Calculated properties

[DFT (r2SCAN)] Ca2Au7Ga intermetallic (space group P-4m2): occupation n_5d per Au atom = 9.8, Au 5d-band center vs. EF (occupied states) = -4.54 eV, occupation n_4s per Ga atom = 1.5, Ga 4s-band center vs. EF (occupied states) = -6.06 eV, occupation n_4p per Ga atom = 2.4, Ga 4p-band center vs. EF (occupied states) = -3.59 eV